First-principles data

derived from AMSET without the carriers' screening of phonons (r2SCAN's bands fitted to HSE06's, with spin-orbit coupling), and from the phonons' Boltzmann equation (r2SCAN+rVV10) run on AgCd2InS4 (space group Cm, monoclinic) finished: peak n-type ZT at room temperature with the calculated lattice thermal conductivity = 0.06
derived from AMSET without the carriers' screening of phonons (r2SCAN's bands fitted to HSE06's, with spin-orbit coupling), and from the phonons' Boltzmann equation (r2SCAN+rVV10) run on TlInSe2 (space group R-3m) finished: peak n-type ZT at room temperature with the calculated lattice thermal conductivity = 0.20